DFT results

Ti3VO8 [C2/m], +0.75% biaxial strain in the (100) plane by PBEsol (remark: doubtful) => mean density of states in a window of roughly ±0.4 eV centred on EF 0.286 states/eV per atom, near-EF spin polarization 84.56 %
hexagonal Mg₂Ni [P6₂22], uniaxially strained by -2% along [0001] by PW91 => mean density of states in a window of roughly ±0.4 eV centred on EF 0.445 states/eV per atom
IrPt3Ni4Si8 [Pm] by PBE => mean density of states in a window of roughly ±0.4 eV centred on EF 0.273 states/eV per atom
C₄Si₃Ta [P3m1], uniaxially strained by -3% along [112̄0] by PBE => mean density of states in a window of roughly ±0.4 eV centred on EF 0.160 states/eV per atom, E(ε) − E(0) 12.67 meV/atom, σ (uniaxial, tension positive) -12.05 GPa
Si2CGe [P3m1], -0.5% biaxial strain in the (0001) plane by PBEsol => mean density of states in a window of roughly ±0.4 eV centred on EF 0.236 states/eV per atom, E(ε) − E(0) 0.542 meV/atom, ⟨σ∥⟩ (tension positive) -0.750 GPa
Cu₃InO₇Sr₂ [Pmmm], P = 2 GPa by PBEsol+D3(BJ)+U => mean density of states in a window of roughly ±0.4 eV centred on EF 0.257 states/eV per atom
C₄Ta₃V [P2₁/m], (001) plane strained biaxially by +2% by PBEsol => mean density of states in a window of roughly ±0.4 eV centred on EF 0.397 states/eV per atom, E(ε) − E(0) 16.09 meV/atom, ⟨σ∥⟩ (tension positive) 11.98 GPa
ReW2O9 [P-3m1], -3% uniaxial strain along [11-20], other dimensions held by PBE => mean density of states in a window of roughly ±0.4 eV centred on EF 0.136 states/eV per atom, E(ε) − E(0) 16.44 meV/atom, σ (uniaxial, tension positive) -12.92 GPa
CrMo₅N₈Ti₂ [P3m1], (0001) plane strained biaxially by +2% by PBE => mean density of states in a window of roughly ±0.4 eV centred on EF 0.571 states/eV per atom, E(ε) − E(0) 14.03 meV/atom, ⟨σ∥⟩ (tension positive) 11.17 GPa
N₂NbTa [Cm] by PBE => mean density of states in a window of roughly ±0.4 eV centred on EF 0.549 states/eV per atom
NbTa2C3 [P-3m1] by r2SCAN => mean density of states in a window of roughly ±0.4 eV centred on EF 0.317 states/eV per atom
Ag₁₁NiSbSn₃ [Pm], (100) plane strained biaxially by -1% by r2SCAN => mean density of states in a window of roughly ±0.4 eV centred on EF 0.300 states/eV per atom, E(ε) − E(0) 1.063 meV/atom, ⟨σ∥⟩ (tension positive) -0.947 GPa